Calculated properties

| Formula | Symmetry | Case | measured | Method | Remark | Result |
|---|---|---|---|---|---|---|
| Pd<sub>2</sub>Te<sub>3</sub> (11-20) | R-3m | 8.2 Å thick film | - | DFT (r2SCAN) | - | surface energy per unit area 0.61 J/m^2 |
| Po (311) | Pm-3m | 5.0 Å thick film | - | hybrid DFT (HSE06) | - | electron work function 4.95 eV |
| BaRh<sub>4</sub>Sn<sub>6</sub> (001) | I-42m | 9.6 Å thick film | - | DFT-PBEsol | - | electron work function 4.33 eV |
| F<sub>4</sub>Fr<sub>2</sub>Mg (100) | I4/mmm | 6.3 Å thick film | - | HISS | - | calculated smallest direct gap 6.297 eV |
| Se<sub>3</sub>Te<sub>3</sub>TiZr<sub>2</sub> | P3m1 | - | - | HISS | doubtful: the average over energy may be far from the value at the Fermi level itself, and can even change the other way | density of electronic states g(E) within roughly 0.4 eV on either side of the Fermi level 0.141 states/eV per atom |
| Ca2TaPt3Si4 | C222 | - | - | DFT-PBEsol | - | density of electronic states g(E) within roughly 0.4 eV on either side of the Fermi level 0.407 states/eV per atom |
| Al<sub>4</sub>AsN<sub>2</sub>P (11-20) | P3m1 | 7.0 Å thick film | - | hybrid DFT (HSE06) | - | calculated smallest direct gap 2.239 eV |
| K<sub>2</sub>MoO<sub>8</sub>PbW | R3m | - | - | DFT (r2SCAN) | - | mean atomic volume 16.8 Å3/atom |
| AlMn<sub>6</sub>Sn<sub>5</sub>Zr | P-6m2 | - | - | PET-OMat-S (machine-learned potential) | - | arithmetic mean of the Voigt and Reuss shear moduli 69.78 GPa; aggregate Young's modulus Y (VRH) 166.5 GPa; c<sub>11</sub> 192.4 GPa; c<sub>12</sub> 45.89 GPa; c<sub>13</sub> 29.37 GPa; c<sub>33</sub> 219.4 GPa |
| GeNi<sub>2</sub> | P6<sub>3</sub>/mmc | - | - | BLYP | - | density of electronic states g(E) within roughly 0.4 eV on either side of the Fermi level 0.562 states/eV per atom |
| Mn<sub>3</sub>Pt (311) | Pm-3m | 4.3 Å thick film | - | hybrid DFT (HSE06) | doubtful | electron work function 4.16 eV |
| A15 Nb<sub>3</sub>Sn | - | - | - | rev-vdW-DF2 | - | density of electronic states g(E) within roughly 0.4 eV on either side of the Fermi level 1.178 states/eV per atom |
| Au8Ga2Sb | C2/m | (110) surface, 11.2 Å film | - | rev-vdW-DF2 | doubtful | density of electronic states g(E) within roughly 0.2 eV on either side of the Fermi level 0.312 states/eV per atom |
| Al<sub>9</sub>CaY<sub>2</sub> | R-3m | Y-site Lu (Lu<sub>Y</sub>), 1 in every 8 substituted | - | PET-OMat-S (machine-learned potential) | - | substitutional energy 0.25 eV |
| Hf3Zr2SSe9 | P3m1 | Cl substituting for Se (site 1 of 9), 1 in 36 | - | optPBE-vdW | - | calculated gap between the highest occupied and lowest unoccupied levels 0.000 eV |
| alpha-NiMoO4 | C2/m | H substituting for O (site 5 of 5), 1 in 16 | - | PBEsol+DMFT | - | largest persistent d-electron local moment in the paramagnet 1.851 μ_B; max. instantaneous d moment 1.900 μ_B |
| AuIn<sub>4</sub>La<sub>12</sub>Pd | P-62m | - | - | DFT-PBEsol | - | mean atomic volume 30.1 Å3/atom |
| Au<sub>5</sub>Cu (010) | Amm2 | 5.7 Å thick film | - | hybrid DFT (HSE06) | doubtful: it includes the strain energy of another functional's geometry | surface energy per unit area 0.91 J/m^2 |
| anticotunnite Mg<sub>2</sub>Si | - | - | - | EV93 | - | density of electronic states g(E) within roughly 0.4 eV on either side of the Fermi level 0.208 states/eV per atom |
| Co<sub>2</sub>Fe<sub>9</sub>Mn<sub>3</sub>Ni | Cm | - | - | DFT (r2SCAN) | - | magnetic moment 2.68 μB per atom |
| alpha-B | R-3m | - | B (phase not stated): band gap 1.6 eV (298 K, indirect) | DFT-PBEsol | - | calculated largest eigenvalue gap in the neighborhood of the Fermi level 1.315 eV; calculated gap between the highest occupied and lowest unoccupied levels 1.315 eV |
| PdPtSe<sub>2</sub>Te<sub>2</sub> | Pc | neutral Te-on-Se antisite (Te<sub>Se</sub>) (next to 1 Pd, 2 Pt and 1 Te), pure-element reservoirs, 24-atom supercell | - | r2SCAN+SOC | doubtful: it includes the strain energy of another functional's geometry | defect formation enthalpy ΔH<sub>f</sub> 0.03 eV |
| Ge<sub>2</sub>Sn | I4<sub>1</sub>/amd | - | - | DFT (r2SCAN) | - | a 4.226 Å; lattice constant c 18.01 Å; theoretical density 5.450 g/cm3; average distance from each atom to its closest neighbor 2.554 Å; minimum interatomic distance excluding H atoms 2.514 Å |
| B<sub>2</sub>TiW | Pmc2<sub>1</sub> | - | - | DFT-PBEsol | without LO-TO splitting | highest phonon wavenumber at q = 0 (without LO–TO splitting) 701 cm^-1 |